Simulation summary

Q: What does HSE06 give for a (10-10)-oriented surface of ScAgSe$_2$ (scandium silver selenide) (P-3m1) (13.4 Å film)?
A: The surface formation energy is 0.52 J/m².

Q: What does OFR2 give for a Sn$_{\mathrm{Ni}}$ center in CsCl-type nickel monoaluminide (1 in 16) (remark: doubtful: it includes the strain energy of another functional's geometry)?
A: The substitution energy E$_{sub}$ is 3.65 eV.

Q: What does v2-sregTM give for V$_5$Sn intermetallic (Cmmm)?
A: The density of states N(E) averaged over approximately E$_F$ ± 0.2 eV is 0.915 states/eV per atom.

Q: What does AM05 give for a neutral Pd$_{\mathrm{Ta}}$ center in TaPdZn$_2$ intermetallic (P4/mmm) (32-atom cell, from the pure elements) (remark: doubtful: it includes the strain energy of another functional's geometry)?
A: The defect formation enthalpy ΔH$_f$ is -0.33 eV.

Task: estimate the HSE06 result for a (110) thin film of Ti$_4$AlSb (titanium aluminum antimonide) (about 10 Å thick (on the ordered crystal's own axes), with Ta for the outermost Ti).
Answer: workfunction 3.54 eV

Q: What does HSE06 give for K$_3$Au$_3$As$_2$ (potassium gold arsenide) (R-3m)?
A: The computed E$_{gap}$ is 1.71 eV.

Task: estimate the PBEsol result for a (100)-oriented surface of TiTa$_2$NbC$_4$ (titanium tantalum niobium carbide) (I-4m2) (4.4 Å film) (remark: doubtful).
Answer: density of states N(E) averaged over approximately E$_F$ ± 0.2 eV 0.451 states/eV per atom

Task: estimate the PET-OMat-S (machine-learned potential) result for Hf substituting for Sc in Lu2ScAlO6 (R3) (1 in 4).
Answer: substitution energy E$_{sub}$ 0.37 eV